Calculated properties

According to r2SCAN, Rh on the Ba site (Rh(Ba)) in tetragonal BaTiO₃ (space group P4mm) (remark: the perfect host is probably unstable at 0 K) has a d_min(Rh–O), q = 0 of 2.00 Å, an off-centre displacement of the Rh atom at charge 0 of 1.38 Å, a d_min(Rh–O), q = -1 of 2.07 Å and an off-centre displacement of the Rh atom at charge -1 of 1.64 Å.